Simulation summary

cristobalite-like GeSe2 in #122, interstitial K atom by r²SCAN+rVV10 (remark: this charge state isn't settled) → distance from the K atom to its nearest neighbour, Se (charge -1) 2.88 Å, distance from the K atom to its nearest neighbour, Se (charge -3) 2.92 Å
As2Se3 in #12, interstitial K atom by DD-RSH-CAM (remark: this charge state isn't settled) → distance from the K atom to its nearest neighbour, Se (charge +1) 2.92 Å
wurtzite CdSe in P63mc, interstitial K by DD-RSH-CAM → distance from the K atom to its nearest neighbour, Se (charge +1) 2.95 Å
rock-salt PbSe in Fm-3m, interstitial K by r²SCAN+rVV10 (remark: the guest may have taken a host atom's site) → distance from the K atom to its nearest neighbour, Se (charge +1) 3.07 Å